Calculated properties

At the PBE0-D3(BJ) on r2SCAN+rVV10 geometries level, the reaction Si-O + H2S → Si-SH + H-O of one molecule with one Si-O bond in SiCO glass without hydrogen (carbon content 9 at.%, represented by Si42C10O64) (one representative site, d(Si–O) = 1.67 Å, ∠Si–O–Si = 131°, attacked Si bound to 3 O + 1 C, leaving O to 2 Si) (remark: the same calculation in r2SCAN+rVV10 missed its lab check on reaction energies; the glass is a bond-switching model) shows an energy of reaction from the separated gas molecule and glass, negative when energetically favored of 0.86 eV. At the rev-vdW-DF2 level, the surface reaction CHCCHCHCCH_ads → CHCCHCHCC_ads + H_ads on single-crystal Rh(100) (remark: not checked against measurements) shows an energy change of the surface reaction, each species adsorbed on its own of 0.07 eV. At the RPBE//r2SCAN+rVV10 level, the reaction F* + H* → HF(g) (recombinative desorption) at an adatom and the nearest rest atom (Si-F and Ge-H) on otherwise clean Si(111)-(2×2) with adatoms (1.54 nm² supercell) (remark: not checked against measurements) shows a reaction energy including product desorption of 1.98 eV, an energy of reaction to the adsorbed products (desorption not included) of 1.83 eV and a desorption energy E_des (gaseous product) of 0.14 eV. At the r2SCAN+rVV10//rev-vdW-DF2 level, SiH3Cl* → SiH3* + Cl* over RuSi(110) in the CsCl structure type, Ru/Si-terminated, carrying 6.2 CO/nm² (supercell area of 0.97 nm²) (remark: not checked against measurements; it may split as it lands; the surface itself rearranges) shows an energy change of the surface reaction, each species adsorbed on its own of 0.06 eV. According to RPBE//rev-vdW-DF2, the elementary step *SiHN(CH3)2 → *SiN(CH3)2 + *H over Sc/Si-terminated ScSi(010) (lattice parameters ordered c < a < b) (remark: not checked against measurements) has an energy change of the surface reaction, each species adsorbed on its own of -0.21 eV. At the RPBE//rev-vdW-DF2 level, the surface reaction CH3N(CH)CH2_ads → CH3N(CH)CH_ads + H_ads on single-crystal Pt(111) (remark: not checked against measurements) shows an energy change of the surface reaction, each species adsorbed on its own of 0.18 eV. At the RPBE//rev-vdW-DF2 level, adsorbed WOCl4 reacting with adsorbed Si to give adsorbed WOCl3 plus adsorbed SiCl on the Si-terminated (112) surface of tetragonal WSi2 precovered with 14.5 Si per nm² (supercell area of 1.24 nm²) (remark: this method puts whole depositions too far uphill; the surface itself rearranges; the layer rearranges into a lower form than its reference; the search may have missed a lower arrangement of the layer) shows an energy change of the surface reaction, each species adsorbed on its own of -1.31 eV. At the r2SCAN+rVV10//rev-vdW-DF2 level, the reaction CH3CHCCHCCHCH* → CH3CCCHCCHCH* + H* on Co/Si-terminated CoSi2(110) (remark: not checked against measurements) shows an energy change of the surface reaction, each species adsorbed on its own of 0.75 eV. According to optB88-vdW//rev-vdW-DF2, the reaction AlH(CH3)Cl* → AlH(CH3)* + Cl* on Al/Ru-terminated RuAl(110) (remark: this method puts whole depositions too far uphill) has an energy change of the surface reaction, each species adsorbed on its own of -0.10 eV. According to HSE06-D3(BJ)//r2SCAN+rVV10, the etch step F2(g) → 2 F (together on the site's own Ge), with the surface's Ge-Ge and Ge-Ge parted, and Ge-Ge formed (the first reaction of F2 near the Ge-H end group's bond of (*Ge)(*GeH)2GeH) on H/Ge(110) at a coverage of one H on every top-layer Ge atom (cell area 1.36 nm²) (remark: not checked against measurements) has a product energy minus the sum of the isolated reactant energies of -4.84 eV. At the r2SCAN+rVV10//rev-vdW-DF2 level, the reaction cyclo[CH(SiH)CHCHCHCH]* → (Cp)* + SiH* on Si-terminated HfSi(210) (axes b < c < a) (remark: not checked against measurements) shows an energy change of the surface reaction, each species adsorbed on its own of -0.35 eV. According to RPBE//rev-vdW-DF2, the reaction PH2* → PH* + H* on Al/Cu-terminated η2-CuAl(001) (axes b < c < a) (remark: not checked against measurements) has an energy change of the surface reaction, each species adsorbed on its own of 0.00 eV. At the optB88-vdW//rev-vdW-DF2 level, the SiH4* + F* → SiH3* + HF* reaction on the (131) facet of C54-phase TiSi2 (Si/Ti-terminated, a < b < c) (remark: not checked against measurements) shows an energy change of the surface reaction, each species adsorbed on its own of 0.99 eV. According to optB88-vdW//rev-vdW-DF2, the reaction MoO2Br2* → MoO2Br* + Br* on Mo/Si-terminated tetragonal MoSi2(110) (remark: this method puts whole depositions too far uphill) has an energy change of the surface reaction, each species adsorbed on its own of 0.06 eV. At the rev-vdW-DF2 level, the reaction HCOOH* → CHOH* + O* on Ru(0001) precovered with 2.9 PF3 per nm² (1.02 nm² cell) (remark: not checked against measurements; an adsorbed state may be short-lived) shows an energy change of the surface reaction, each species adsorbed on its own of -0.48 eV. According to r2SCAN+rVV10//rev-vdW-DF2, the reaction Al(CH3CH(CH2)CH3)Br2* → Al(CH3CH(CH2)CH3)Br* + Br* on Al-terminated D023-ZrAl3(110) (remark: this method puts whole depositions too far uphill) has an energy change of the surface reaction, each species adsorbed on its own of -0.10 eV. At the RPBE//r2SCAN+rVV10 level, the ligand transfer F* + Ga(CH3)3 → CH3* + GaF(CH3)2, which hands CH3 to a top In atom (originally bonded to 6 F) on InF3(01-12) surface (1.17 nm² supercell) (remark: not checked against measurements) shows a reaction energy ΔE = E(separated products) − E(separated reactants) of 0.06 eV, a reaction energy with products still adsorbed, relative to the separated reactants of -0.22 eV and a desorption energy of the product molecule of 0.28 eV. According to r2SCAN+rVV10//rev-vdW-DF2, the reaction Al(C2H5)3Cl* → Al(C2H5)2Cl* + C2H5* on Al-terminated NiAl(100) (remark: this method puts whole depositions too far uphill) has an energy change of the surface reaction, each species adsorbed on its own of -0.92 eV. According to PBE0-D3(BJ) on r2SCAN+rVV10 geometries, the reaction Si-O + CH3OH → Si-OCH3 + H-O of one molecule with one Si-O bond in borophosphosilicate glass with three B and two P to 14 Si (modelled as Si28B6P4O75) (at one 1.61 Å bond picked as typical, with the attacked Si bonded to 4 O, and the leaving O to 2 Si at an angle of 137° to the bond) (remark: the same calculation in r2SCAN+rVV10 missed its lab check on reaction energies; the glass is a bond-switching model) has an energy of reaction from the separated gas molecule and glass, negative when energetically favored of 0.61 eV. According to r2SCAN on r2SCAN+rVV10 geometries, the reaction W-O + HF → W-F + H-O of one molecule with one W-O bond in amorphous-phase WO3 (for one representative 1.94 Å W–O bond, attacked W coordinated by 6 O, leaving O by 2 W, W–O–W angle 121°) (remark: the same calculation in r2SCAN+rVV10 missed its lab check on reaction energies; a learned potential made the glass; its cells are open ones, with large voids; the search is unsure in glasses with a metal; the attacked bond doesn't fully break) has an energy of reaction from the separated gas molecule and glass, negative when energetically favored of 0.32 eV. According to ωB97M-V//r2SCAN+rVV10, the ligand transfer F* + SiCl3(CH3) → Cl* + SiFCl2(CH3), which hands Cl to a top Al atom (originally bonded to 5 F) on five-coordinate site of α-AlF3(01-12) (1.92 nm² supercell) (remark: not checked against measurements; the ligand ends on another atom) has a reaction energy ΔE = E(separated products) − E(separated reactants) of -0.19 eV and a desorption energy of the product molecule of 0.64 eV. According to r2SCAN+rVV10//rev-vdW-DF2, the reaction OCHCC(O)O* → CHCC(O)O* + O* on Ir(100) (remark: not checked against measurements) has an energy change of the surface reaction, each species adsorbed on its own of 0.35 eV. According to rev-vdW-DF2//r2SCAN+rVV10, the ligand transfer F* + SiHCl3 → Cl* + SiHFCl2, which hands Cl to a top Zn atom (originally bonded to 4 F and 1 O) on F-terminated wurtzite ZnO(10-10) with 11.9 F/nm² (1.34 nm² supercell) (remark: not checked against measurements; the ligand ends on another atom; the surface is metastable, as it has a lower form) has a reaction energy ΔE = E(separated products) − E(separated reactants) of -1.01 eV. According to RPBE//rev-vdW-DF2, the Langmuir–Hinshelwood step CH3OH* + O* → CH3O* + OH* on the (110) surface of Mo precovered with 6.2 O per nm² (supercell area of 1.12 nm²) (remark: not checked against measurements) has an energy change of the surface reaction, each species adsorbed on its own of -0.31 eV. At the RPBE//rev-vdW-DF2 level, the reaction Al(CH3CH(CH2)CH3)(acac)* → Al(acac)* + CH3CH(CH2)CH3* on Al/Cu-terminated θ-CuAl2(101) (acac: acetylacetonate) (remark: this method puts whole depositions too far uphill) shows an energy change of the surface reaction, each species adsorbed on its own of 0.53 eV. At the optB88-vdW//rev-vdW-DF2 level, the reaction Ti(CH3CH(CH3)O)4* → Ti(CH3CH(CH2)O)(CH3CH(CH3)O)3* + H* on Si/Ti-terminated Ti5Si3(0001) (remark: this method puts whole depositions too far uphill; the program warned about an electronic state) shows an energy change of the surface reaction, each species adsorbed on its own of -1.20 eV. According to r2SCAN+rVV10, the reaction ZrCp(NMe2)3 → Zr(C5H5)(NMe2)2* + NMe2* (dissociative adsorption) on bare, siloxane-bridged (0001) surface of α-quartz SiO2 (cell area 1.44 nm²) (remark: not checked against measurements; another bond may react more easily; may be largely strain) has an E_rxn of the product vs. separated reactants of 2.27 eV. According to rev-vdW-DF2, the loss of the N(CH3)2 ligand from Al(N(CH3)2)Cl2* to form AlCl2* and N(CH3)2* on the Al-terminated (10-11) surface of Ni2Al3 (remark: this method puts whole depositions too far uphill) has an energy change of the surface reaction, each species adsorbed on its own of 0.36 eV. At the optB88-vdW//rev-vdW-DF2 level, CH2* dissociation to CH* + H* on the Si-terminated (011) surface of MnP-type RhSi, axes ordered b < a < c, with a precoverage of 12.6 Si per nm² (supercell area of 1.58 nm²) (remark: not checked against measurements; the search may have missed a lower arrangement of the layer) shows an energy change of the surface reaction, each species adsorbed on its own of -0.40 eV. At the r2SCAN+rVV10 level, the etch step *SnBr2 + HBr(g) → *SnBr2-Br + H (on 1 O) (HBr splitting its H-Br bond; once the site has reacted with 2 HBr) on bare (110) surface of rutile SnO2 (cell area 1.29 nm²) (remark: not checked against measurements; a surface atom is also pulled from its site; other bonds change too; sensitive to the slab's thickness; the product isn't quite the equation's) shows a product energy minus the sum of the isolated reactant energies of -2.63 eV. At the RPBE//rev-vdW-DF2 level, the reaction NiCl2* + Si* → NiCl* + SiCl* on Ni/Si-terminated NiSi(010) (axes b < a < c) (remark: this method puts whole depositions too far uphill) shows an energy change of the surface reaction, each species adsorbed on its own of -0.69 eV. At the RPBE//rev-vdW-DF2 level, the reaction Si2H6* → 2 SiH3* on Co/Si-terminated CoSi(100) precovered with 3.2 Me-amd per nm² (1.56 nm² cell, Me-amd: N,N'-dimethylacetamidinate) (remark: not checked against measurements; it may split as it lands; the layer has a lower arrangement that the search missed) shows an energy change of the surface reaction, each species adsorbed on its own of -0.76 eV.